Simulation summary

| crystal | case | theory | remark | thermochemical reaction threshold ΔE(0 K) [eV] |
|---|---|---|---|---|
| electron-attachment-induced OH loss from gas-phase MoO2(OH)2 giving MoO2(OH)⁻ | - | PBE0-D3(BJ)//ωB97X-D3(BJ) | not checked against measurements | 2.78 |
| gas-phase dissociative ionization e⁻ + GaH3(OMe2) → GaH3⁺ (as loosely held pieces) + Me2O + 2 e⁻ | - | CCSD(T)//ωB97X-D3(BJ) | not checked against measurements | 10.98 |
| the gas-phase ion-pair formation e⁻ + ZrMeF2 → ZrMeF⁺ + F⁻ + e⁻ | - | CCSD(T)//ωB97X-D3(BJ) | not checked against measurements | 10.33 |
| MoH2⁻ formation by electron attachment to gas-phase MoH2Cl with loss of a neutral chlorine atom | - | CCSD(T)//ωB97X-D3(BJ) | not checked against measurements | 2.84 |
| the gas-phase dissociative ionization e⁻ + MnO2 → MnO⁺ + O + 2 e⁻ | - | B2GP-PLYP-D3(BJ)//ωB97X-D3(BJ) | not checked against measurements; spin-contaminated | 12.63 |
| gas-phase dissociative ionization e⁻ + B(OEt)2 → B(OEt) + OEt⁺ (rearranged) + 2 e⁻ | - | CCSD(T)//ωB97X-D3(BJ) | not checked against measurements | 9.86 |
| gas-phase dissociative ionization e⁻ + MoO2Cl(NEtMe) → MoOCl(NEtMe)⁺ + O + 2 e⁻ | - | r²SCAN-D4//ωB97X-D3(BJ) | not checked against measurements | 13.91 |
| gas-phase dissociative ionization e⁻ + PtMe3(OH) → PtMe2(OH)⁺ + CH3 + 2 e⁻ | - | PBE0-D3(BJ)//ωB97X-D3(BJ) | not checked against measurements | 9.85 |
| OH⁻ formation by electron attachment to gas-phase HO2 with loss of a neutral oxygen atom | parent molecule: hydroperoxyl radical | ωB97M-V//ωB97X-D3(BJ) | not checked against measurements | 1.17 |
| gas-phase dissociative ionization e⁻ + GaH2Ph → GaH2 + Ph⁺ + 2 e⁻ | - | r²SCAN-D4//ωB97X-D3(BJ) | not checked against measurements | 11.69 |
| the gas-phase dissociative ionization e⁻ + Cu(PF3) → Cu + PF3⁺ + 2 e⁻ | - | r²SCAN-D4//ωB97X-D3(BJ) | not checked against measurements | 11.70 |
| Sn(OH) + Cl⁻ channel of DEA to gaseous SnCl(OH) | - | CCSD(T)//ωB97X-D3(BJ) | not checked against measurements | 0.60 |